compound  system  theory  remark  result
PtSe$_{2}$-supported SnSSe layer (Se-Sn-S bottom to top) under the AbC AbC → AbC BcA sliding transition  stacking sequence read from the bottom up, capital letters denote anions, lattice-matched by strain  optB86b-vdW  not checked against measurements  unit cell length a 3.729 Å; change in the electrostatic potential step (top vacuum minus bottom vacuum) -101.8 mV; magnitude of ΔP_2D/2 on switching (out-of-plane dipole per unit area) 0.451 pC/m
parallel MgCl$_{2}$ (top)/ZrS$_{2}$ (bottom) bilayer along the AbC AbC → AbC BcA sliding path  stacking sequence read from the bottom up, capital letters denote anions, lattice-matched by strain  optB86b-vdW  not checked against measurements  unit cell length a 3.644 Å; change in the electrostatic potential step (top vacuum minus bottom vacuum) -39.6 mV; magnitude of ΔP_2D/2 on switching (out-of-plane dipole per unit area) 0.175 pC/m; maximum interlayer shear stress for sliding out of AbC AbC stacking 300 MPa
AbA–BcB–CaC–BcB–AbA–BcB-stacked 6-layer MoS$_{2}$ slab  bottom-up stacking notation, uppercase anions  DFT-LDA  not checked against measurements  lattice constant set equal to that of the freestanding monolayer 3.120 Å; potential step (top vacuum minus bottom vacuum) -85.4 mV; P_2D (out of plane, positive upward) -0.756 pC/m
bilayer of PtSSe (S-Pt-Se from the bottom) sliding from AbC AcB to AbC BaC stacking  bottom-up stacking notation, uppercase anions  DFT-LDA  not checked against measurements  lattice constant set equal to that of the freestanding monolayer 3.596 Å; change in the electrostatic potential step (top vacuum minus bottom vacuum) -245.7 mV; magnitude of ΔP_2D/2 on switching (out-of-plane dipole per unit area) 1.088 pC/m; barrier height for sliding out of AbC BaC stacking 41.66 meV per unit cell; energy barrier per unit area for interlayer sliding away from AbC BaC stacking 3.719 meV/Å²; barrier height for sliding out of AbC AcB stacking 25.92 meV per unit cell
AbbA BaaB AccA CaaC-stacked 4-layer GaS  bottom-up stacking notation, uppercase anions  optB86b-vdW  not checked against measurements  lattice constant set equal to that of the freestanding monolayer 3.592 Å; potential step (top vacuum minus bottom vacuum) -16.0 mV; P_2D (out of plane, positive upward) -0.142 pC/m